When the etch reaction HfF4(s) + 3 Hdmae(g) → HfF(dmae)3(g) + 3 HF(g) (dmae = 2-dimethylaminoethoxide) of bulk HfF4 (C2/c) is calculated with ωB97M-V//r2SCAN+rVV10 (remark: only r2SCAN+rVV10 has a lab check's verdict), the energy change of the overall reaction per etched atom is 2.47 eV.

When a free-standing 0.95 nm thick (110) film of ScAl (Pm-3m) (4 atomic layers, 300 K, current along [001]) is calculated with PBEsol on rescaled r2SCAN geometries (remark: not checked against measurements), the Sharvin conductance per width G_Sh/W at a Fermi-level offset of -0.2 eV is 3.64 G₀/nm, the Sharvin conductance per width G_Sh/W at a Fermi-level offset of -0.1 eV is 4.54 G₀/nm, the Sharvin conductance per width G_Sh/W at a Fermi-level offset of +0.1 eV is 5.45 G₀/nm and the Sharvin conductance per width G_Sh/W at a Fermi-level offset of +0.2 eV is 6.10 G₀/nm.

When vanadium incorporated on the gallium sublattice in monoclinic gallia (octahedral Ga site, charge +2, no free-carrier scattering, 1e20 defects/cm³, averaged over directions) is calculated with HSE06 (partly with r2SCAN force constants) + T-matrix and Boltzmann transport (remark: the same calculation in r2SCAN missed its lab check on dopants that give free carriers; the defect's scattering is probably a little low; the change in the bonds probably reaches beyond the atoms calculated), the lattice thermal conductivity at room temperature with defect scattering from force-constant changes only is 12.8 W/(m K).

We ran LAK on r2SCAN geometries on heavily doped InSb (F-43m) with 3.12% substitution of Sb by P ([P] = 4.5×10²⁰ cm⁻³) (periodic array of neutral dopants, at the undoped r2SCAN+rVV10 lattice, no spin-orbit coupling) (remark: the same calculation in HSE06 missed its lab check) and found that its calculated change in the gap between the host-like VBM and CBM on doping is -0.064 eV.

We ran r2SCAN on r2SCAN+rVV10 geometries on a surface Ru atom (bonded to H and 9 Ru, and to C and Si of the adsorbate; 0.1 Å above the adsorbate-free surface's top heavy atom; one of 2 alike) beside the adsorbed product of the step SiMe3(NMe2) → SiMe3* + NMe2* on clean (0001) surface of ruthenium (coverage 0.99 per nm²) (remark: the product may have lower forms) and found that its ground-state partial charge on Ru from Bader analysis is 0.01 e and its QTAIM charge of Ru in the presence of the core hole, including the hole's charge is -0.25 e.

We ran HSE06-D3(BJ)//r2SCAN+rVV10 on the etch reaction CdF2(s) + HCOOH(g) → CdF(HCOO)(g) + HF(g) of CdF₂ bulk phase (Fm-3m) (remark: only r2SCAN+rVV10 has a lab check's verdict) and found that its energy change of the overall reaction per etched atom is 2.61 eV.

We ran r2SCAN meta-GGA on dissolved Ga in pentatitanium trisilicide (P6₃/mcm, hexagonal) (rich limits set by the pure elements or spontaneous vacancies, ignoring other compounds) (remark: not checked against measurements) and found that its equilibrium interstitial diffusion activation energy Q in the Ti-rich limit, measured from its lowest-energy site is 3.86 eV and its equilibrium interstitial diffusion activation energy Q in the Si-rich limit, measured from its lowest-energy site is 1.99 eV.

When lutetium incorporated on the hafnium sublattice in monoclinic hafnium dioxide (P2₁/c, monoclinic) (charge +1, spin 1, about C1 symmetry, nucleus: Hf with 7 O at 2.05 to 2.19 Å, 3.84 Å from the atom with the most spin) is calculated with PBEsol on HSE06 geometries (remark: a lower, rearranged state exists; the isotropic part lacks core polarization), the Hf-177 isotropic HFCC is -7.81 MHz and the ¹⁷⁷Hf dipolar HFC A_dip (A∥ = A_iso + 2A_dip) is 0.24 MHz.

When a hydroxyl's O at interstitial H (charge +1) in indium gallium oxide (amorphous, 1 In per 2 Ga) is calculated with LAK with a full core hole on r2SCAN geometries (remark: such values missed their lab check; a learned potential made the glass; some sites aren't minima in HSE06; some sites include a lasting rearrangement of the glass), the average O K-edge XAS onset for the 10 atoms with 1 In and 1 Ga nearest neighbors (σ_abs = 0.25 Mb, 1 eV broadening, calibrated against the measured peak of ZnO) is 533.64 eV, the average O K-edge XAS onset for the 4 atoms with 1 In and 2 Ga nearest neighbors (σ_abs = 0.25 Mb, 1 eV broadening, calibrated against the measured peak of ZnO) is 534.03 eV, the site-averaged O K-edge XANES centroid (32 sites, range 528–548 eV, broadening 1 eV, aligned to the experimental ZnO peak) is 539.56 eV, the lowest of 32 site-resolved oxygen K-edge absorption centroids (taken from 528 to 548 eV, spectra broadened by 1 eV and calibrated to the experimental ZnO peak) is 538.92 eV, the O K-edge absorption centroid (528–548 eV, 1 eV broadening, calibrated to the measured ZnO peak, maximum over 32 sites) is 539.94 eV and the O K-edge centroid scatter (1σ, 32 sites) is 0.24 eV.

When Te on C's site at the intrinsic stacking fault on (111) in C (Fd-3m) (charge 0) is calculated with HSE06 on r2SCAN geometries (VASP) (remark: not checked against measurements; a lower structure may be missing), the segregation energy at the site closest to the fault plane (negative = bound) is -1.113 eV.

When an Hf atom dissolved interstitially in amorphous InGaZnO₄ (Fermi level at mid-gap) is calculated with r2SCAN meta-GGA (remark: not checked against measurements; a learned potential made the glass; the cell was lower at charge +3, which isn't counted), the thermodynamically stable charge state is 4 e.

When the recoil ejection of Cl from the surface of clean Mo(100) + 7.6 Cl/nm² (kick along the outward normal to the Cl atom, which has 2 Cl-Mo bonds to the surface and is outermost, 0.79 nm² cell at 0 K, one trajectory after a recoil of 4.761 eV) is calculated with r2SCAN molecular dynamics, the force on chlorine directed back towards the surface at 10.32 fs is 2.28 eV/Å, the force on chlorine directed back towards the surface at 22.79 fs is 2.05 eV/Å, the force on chlorine directed back towards the surface at 37.9 fs is 1.47 eV/Å, the force on chlorine directed back towards the surface at 53.11 fs is 0.95 eV/Å and the force on chlorine directed back towards the surface at 74.75 fs is 0.54 eV/Å.